First-principles data

We ran r2SCAN+rVV10 on 4L-WS2 with stacking order AbA-BaB-AcA-CaC (sites labeled bottom to top, uppercase for anions and lowercase for cations) and found that its interplanar spacing across the van der Waals gap between layers 1 and 2 from the bottom is 3.133 Å, its interplanar spacing across the van der Waals gap between layers 2 and 3 from the bottom is 3.124 Å and its interplanar spacing across the van der Waals gap between layers 3 and 4 from the bottom is 3.133 Å.
We ran optB86b-vdW on a 5-layer stack of BN in Ab Bc Ab Bc Ca stacking (sites labeled bottom to top, uppercase for anions and lowercase for cations) (remark: not checked against measurements) and found that its interplanar spacing across the van der Waals gap between layers 1 and 2 from the bottom is 3.258 Å, its interplanar spacing across the van der Waals gap between layers 2 and 3 from the bottom is 3.247 Å, its interplanar spacing across the van der Waals gap between layers 3 and 4 from the bottom is 3.247 Å and its interplanar spacing across the van der Waals gap between layers 4 and 5 from the bottom is 3.258 Å.